First-principles data

HSE06-D3(BJ)//r2SCAN+rVV10 predicts that the reaction H* + H* → H2(g) (recombinative desorption) at two neighbouring atoms of a step's edge (Si-H and Si-H) on Si(001)-(2×1)-H surface with SB steps (unrebonded) (slab model with a 4.73 nm² lateral cell) (remark: r2SCAN+rVV10 missed its lab check on barriers; a spin crossing wasn't calculated; its electronic state is in doubt) has a reverse activation energy from the adsorbed products of 0.15 eV.

scalar-relativistic r2SCAN predicts that an isolated pair of neutral Ne and Fe atoms (lowest electronic state found, spin-unrestricted) has a ⟨S²⟩ value at R = 0.45 Å of 2.10, a ⟨S²⟩ value at R = 0.5 Å of 2.10, a ⟨S²⟩ value at R = 0.6 Å of 2.06, a ⟨S²⟩ value at R = 0.7 Å of 2.02, a ⟨S²⟩ value at R = 0.8 Å of 2.00 and a ⟨S²⟩ value at R = 0.9 Å of 2.01.

HSE06 (relaxed in HSE06) gives the O2 interstitial in amorphous In-Zn oxide with a cation ratio of In:Zn = 1:5 (at a site beside a void where it rests at charge 0 as a triplet O2 molecule, with O bonded to In at 2.62 Å, and O bonded to Zn at 2.44 Å) (remark: a learned potential made the glass; not checked against measurements, and a related check on crystals missed; one site in one model; includes a lasting rearrangement of the glass) a (0/-2) thermodynamic transition level below the conduction band edge of 1.04 eV, a (0/-1) thermodynamic transition level below the conduction band edge of 1.53 eV and a (-1/-2) thermodynamic transition level below the conduction band edge of 0.54 eV.

DLPNO-CCSD(T)/CBS//B3LYP-D4 plus ωB97M-V/SMD solvation predicts that the aqueous cleavage of the Si-C bond of Si(OH)3-CH2OH (a cluster model of a low-k film, as made or after a plasma) by acid hydrolysis with H3O⁺ (3 additional explicit water molecules, 1 M etchant, dissociative pathway) (remark: this method missed its lab check; no saddle was found, so a constrained structure stands in for it; probably too high, as the hydronium must stay beside the bond) has a Gibbs free energy of TS2 (Si–O bond formation with H transfer) relative to the separated reactants at 25 °C of 131.3 kJ mol⁻¹.

HSE06 on r2SCAN+rVV10 geometries gives polar orthorhombic (Pca21) ZrO2 with Sr on 3.12% of the cation sites and compensating vacancies on 1.56% of the O sites (stress-free, one quasi-random Zr31SrO63 cell, uniform polarization reversal with the polar and spacer layers swapping roles) a calculated band-gap energy (at the transition state) of 5.27 eV.

rev-vdW-DF2 gives the reaction SiCl3N(CH3)2* → N(CH3)2* + SiCl3* on Si-terminated MnP-type RhSi(011) (axes b < a < c) (remark: not checked against measurements) a reaction energy with each species adsorbed separately of -0.72 eV.

dielectric-dependent range-separated hybrid r2SCAN predicts that interstitial N inside the layer in free-standing monolayer ZrNCl (β) (remark: a further charge may be stable) has a maximum stable charge state of 2 e and a most negative stable charge state of -1 e.

r2SCAN+rVV10 predicts that Ca/V co-substituted wurtzite AlN with cation-site fractions of 4.17% Ca and 2.08% V (0 GPa, one Al45Ca2VN48 quasirandom supercell, lowest of the unconstrained ferroelectric switching paths found, 48 formula units) has an average volume per cation in the transition-state structure of 21.74 Å³, a c/a (TS) of 1.623 and a calculated band-gap energy (at the transition state) of 1.60 eV.